crystal, space group, case, method, work function Φ [eV], expt.
rock-salt TiN, "Fm-3m, #225", "(110) surface, 4.5-Å-thick slab", PBE, 3.26, TiN (Fm-3m): work function = 3.75 eV
MoGeSi, "P2_1/m, #11", "(010) surface, 6.8-Å-thick slab", PBE, 4.55, -
VGe2As, "R3m, #160", "free-standing 2D crystal, thickness of 2 layers", rev-vdW-DF2, 4.69, -
WP2, Cmc21, "(010) surface, 11.1 Å film", r2SCAN, 4.97, -